First-principles data

At the PBEsol on HSE06 geometries level, a molybdenum-for-silicon substitution (Mo_Si) in 4H-SiC (4H polytype, charge 0, spin 1, on the quasi-cubic site of Si, about C3v symmetry, nucleus: C with 4 Si at 1.87 to 1.90 Å, 4.76 Å from the atom with the most spin, mean of 6 alike) shows an isotropic HFCC for ¹³C of 1.90 MHz, a dipolar part of the ¹³C hyperfine interaction, (A∥ − A_iso)/2 of 0.20 MHz and a spin density integrated over the atom's Voronoi cell of 0.003 electrons.
According to HSE, a germanium-vacancy complex (Ge_C–V_C) in cubic C (Fd3̄m) (charge +1, spin 1/2, about C2h symmetry, nucleus: C with 4 C at 1.53 to 1.55 Å, 2.44 Å from the atom with the most spin, mean of 4 alike) has an isotropic HFCC for ¹³C of 8.73 MHz, a dipolar part of the ¹³C hyperfine interaction, (A∥ − A_iso)/2 of 2.64 MHz, a spin density integrated over the atom's Voronoi cell of 0.017 electrons, a Ns↑ − Ns↓ in the atom's PAW sphere of 0.002 electrons and a site-projected net spin of p character (PAW sphere) of 0.012 electrons.